Q: What does r2SCAN give for diffusion of the Si self-interstitial along the coincidence interface of Si-terminated CoSi2(111) with N-terminated wurtzite AlN(000-1) (matched at 9:13 surface cells, rotated by 13.9°, AlN strained by 0.7% and 0.7%) (remark: this method missed its lab check; an idealized interface)?
A: The activation energy for migration along [-101] is 1.47 eV and the activation energy for migration along [1-21] is 1.47 eV.

Task: estimate the RPBE result for the Re–vacancy pair moving on the Rh sublattice in rhodium (Rh) in Fm-3m (path: the lowest for long-range travel).
Answer: barrier height for migration 2.47 eV

Q: What does HSE06 on r²SCAN geometries give for Ru_i diffusion in tantalum nitride (TaN) in P-6m2 (remark: not checked against measurements; a hybrid on so coarse a k-mesh is unreliable in a metal)?
A: The migration barrier within the (001) plane is 2.51 eV.

Task: estimate the RPBE result for a single Si adatom on the Hf/Si-terminated surface of the CuAl2-type Hf2Si(101) slab (ideal cut, lowest-energy termination) (remark: the same calculation in r2SCAN missed its lab check on pure metals' adatoms; this ideal face wouldn't be stable in equilibrium).
Answer: E_m (∥ [-1-11]) 2.33 eV and migration energy barrier transverse to [-1-11] 2.55 eV

Q: What does r2SCAN give for the point defect Al_i in ruthenium aluminide (RuAl) in Pm-3m (remark: this method missed its lab check on diffusion in compounds; its lowest form is Al on Ru's site plus Ru interstitial; a lower path may exist; uses lower magnetic states in which it wasn't relaxed)?
A: The barrier height for migration is 0.54 eV, the sum of defect formation energy and migration barrier, stoichiometric crystal at 300 °C is 5.73 eV and the saddle-point energy relative to the unreconstructed defect is 0.21 eV.

Q: What does PBEsol give for Cl_i diffusion in CuAu-I ordered InGaAs2 (an ordered alloy, path: the lowest for long-range travel within one plane, charge +1) (remark: not checked against measurements)?
A: The barrier height for migration is 1.08 eV.

Q: What does r2SCAN give for the Ti–vacancy pair moving on the Zr sublattice in monoclinic zirconia (path: the lowest for long-range travel along one line, charge -4) (remark: not checked against measurements)?
A: The barrier height for migration is 2.30 eV.

Task: estimate the HSE06 result for Ar migration by the interstitial mechanism in wurtzite GaN in P63mc (path: the lowest for long-range travel within one plane, charge 0) (remark: not checked against measurements).
Answer: barrier height for migration 1.20 eV, pressure derivative of the migration barrier, dE_m/dP 1.2 Å³, slope of migration energy vs. tensile biaxial strain in the (001) plane -236 meV/%, lower limit over orientations of the slope of hopping barrier versus tensile strain, uniaxial loading along [100] -85 meV/% and maximum strain derivative of the migration barrier over orientations, uniaxial stress along [100] (tensile strain positive) -70 meV/%

Q: What does RPBE on r²SCAN geometries give for vacancy-assisted Ru migration in nickel monoaluminide (NiAl) in Pm-3m (on Ni's site, paired with a vacancy of Ni) (remark: not checked against measurements; activation energies built on it missed their lab check)?
A: The migration barrier in all three dimensions is 3.19 eV and the highest saddle-point energy for solute jumps, relative to the most stable solute–vacancy pair is 3.19 eV.

Q: What does optB86b-vdW on r²SCAN geometries give for Co_i diffusion in tungsten mononitride (WN) in Pm-3m (remark: not checked against measurements; a lower path may be missing)?
A: The migration barrier in all three dimensions is 5.40 eV and the formation energy of the highest transition state for Co migration, referenced to bulk Co is 6.36 eV.

Task: estimate the RPBE result for the point defect V_Si in iridium monosilicide (IrSi) in Pnma (remark: the same calculation in r2SCAN missed its lab check on diffusion in compounds; the perfect crystal would probably distort at 0 K; the crystal distorts easily, so it may depend on the cell).
Answer: E_m along b 1.08 eV

Task: estimate the RPBE on r²SCAN geometries result for vacancy-assisted Al migration in titanium diboride (TiB2) in P6/mmm (on Ti's site, paired with a vacancy of Ti) (remark: not checked against measurements; activation energies built on it missed their lab check).
Answer: migration barrier within the (001) plane 5.36 eV, upper bound on the 3D migration barrier 8.36 eV and highest saddle-point energy for solute jumps, relative to the most stable solute–vacancy pair 1.80 eV

Q: What does PBEsol give for Nb migration by the vacancy mechanism in MnP-type NiSi in Pnma (path: the lowest for long-range travel along one line, on Ni's site, paired with a vacancy of Ni) (remark: not checked against measurements)?
A: The barrier height for migration is 1.97 eV.

Q: What does RPBE on r²SCAN geometries give for vacancy-assisted Pt migration in tantalum carbide (TaC) in Fm-3m (on C's site, paired with a vacancy of C) (remark: not checked against measurements; activation energies built on it missed their lab check)?
A: The migration barrier in all three dimensions is 3.15 eV and the highest saddle-point energy for solute jumps, relative to the most stable solute–vacancy pair is 2.64 eV.

Task: estimate the r2SCAN result for the B–vacancy pair moving on the Ga sublattice in beta-gallium oxide (path: the lowest for long-range travel along one line, charge -3) (remark: not checked against measurements).
Answer: barrier height for migration 2.13 eV

Q: What does RPBE on r²SCAN geometries give for vacancy-assisted Cu migration in rhenium (Re) in P6_3/mmc (on Re's site, paired with a vacancy of Re) (remark: not checked against measurements)?
A: The migration barrier in all three dimensions is 1.66 eV, the highest saddle-point energy for solute jumps, relative to the most stable solute–vacancy pair is 1.47 eV and the solute–vacancy binding energy (positive = attractive) is 0.09 eV.

Task: estimate the PBEsol on r²SCAN geometries result for vacancy-assisted Ga migration in scandium trialuminide (Al3Sc) in Pm-3m (on Al's site, paired with a vacancy of Al) (remark: not checked against measurements; activation energies built on it missed their lab check).
Answer: migration barrier in all three dimensions 1.06 eV and highest saddle-point energy for solute jumps, relative to the most stable solute–vacancy pair 0.85 eV

Q: What does r2SCAN give for the B–vacancy pair moving on the Y sublattice in cubic yttrium oxide (path: the lowest for long-range travel, charge -3) (remark: not checked against measurements)?
A: The barrier height for migration is 2.58 eV.

Q: What does HSE06 give for W migration by the interstitial mechanism in HfSiO4 in I41/amd (path: the lowest for long-range travel along one line, charge +2) (remark: not checked against measurements)?
A: The barrier height for migration is 1.12 eV and the pressure derivative of the migration barrier, dE_m/dP is 3.7 Å³.

Task: estimate the PBEsol result for Ni migration by the vacancy mechanism in Ta in Im-3m (path: the lowest for long-range travel, on Ta's site, paired with a vacancy of Ta).
Answer: barrier height for migration 1.39 eV

Q: What does PBEsol give for the Nb–vacancy pair moving on the Al sublattice in fcc aluminum (path: the lowest for long-range travel)?
A: The barrier height for migration is 2.00 eV.

Q: What does r2SCAN give for diffusion of the Al vacancy along the coincidence interface of NiAl(110) with Ta-terminated WC-type TaN(0001) (matched at 13:20 surface cells, rotated by 16.1°, TaN strained by 1.5% and -0.6%) (remark: this method missed its lab check; an idealized interface; may depend on the cell's width)?
A: The activation energy for migration along [001] is 2.50 eV, the activation energy for migration along [1-10] is 2.50 eV, the migration barrier along the easiest direction, referenced to bulk is 0.51 eV and the migration barrier in the easiest direction minus the bulk's, plus the segregation energy is -0.84 eV.

Q: What does RPBE on r²SCAN geometries give for vacancy-assisted Cu migration in pentatitanium trisilicide (Ti5Si3) in P6_3/mcm (on Ti's site, paired with a vacancy of Ti) (remark: not checked against measurements; activation energies built on it missed their lab check)?
A: The E_m along [001] is 2.31 eV, the upper bound on the 3D migration barrier is 2.45 eV and the highest saddle-point energy for solute jumps, relative to the most stable solute–vacancy pair is 1.18 eV.

Q: What does PBEsol give for the self-adatom on the (100) surface of face-centered cubic iridium (in a larger cell of 175 sites, ideal cut) (remark: the same calculation in r2SCAN missed its lab check)?
A: The barrier height for migration is 0.67 eV.